Si0.5Ge0.5(100)-(2×1), with one H on each dimer atom versus methylated amorphous SiO2 (a model of SiOCH), with 2.8 Si-CH3 and 1.4 OH per nm², initial uptake of tricarbonyl(2,3-dimethylbutadiene)ruthenium with no inhibitor, precursor pressure of 10 Pa / transition-state theory on HSE06-D3(BJ)//r2SCAN+rVV10 (no better than guessing on published processes) (remark: r2SCAN+rVV10 missed its lab check on sticking probabilities; first steps on ideal surfaces, not a film's selectivity; one patch of a glass that a learned potential made; the limits are for a further step that takes 1 s or no time; the slab may have a lower form; this approach missed its lab check on selectivity; uptake on H-terminated SiGe may be too low; uptake on SiOCH may be too low) / lower limit of log10 of the uptake-rate selectivity for H-terminated SiGe over SiOCH at 250 °C -1.1 / lower limit of log10 of the uptake-rate selectivity for H-terminated SiGe over SiOCH at 350 °C -1.6 / upper limit at 250 °C of the common logarithm of the rate of uptake on SiGe with H termination normalised to that on SiOCH 1.1 / upper limit at 350 °C of the common logarithm of the rate of uptake on SiGe with H termination normalised to that on SiOCH 1.3